DFT results

## trigonal TiSSe (P3m1)
DFT (LDA) results
density of states within about 0.2 eV of the Fermi energy: 0.270 states/eV per atom
average Fermi velocity: 3.706 10⁵ m/s

## tetragonal WTi2 (I4/mmm)
DFT-r2SCAN results
density of states within about 0.2 eV of the Fermi energy: 1.584 states/eV per atom
average Fermi velocity: 2.835 10⁵ m/s

## cubic YO (F-43m), biaxially strained by +1% in the (110) plane
DFT-PBEsol results
density of states within about 0.2 eV of the Fermi energy: 0.772 states/eV per atom
average Fermi velocity: 3.904 10⁵ m/s
elastic strain energy: 2.107 meV atom⁻¹
average of the two in-plane principal stresses (tension taken as positive): 1.985 GPa

## monoclinic VMo3N4 (P2/m)
DFT-r2SCAN results
density of states within about 0.2 eV of the Fermi energy: 0.512 states/eV per atom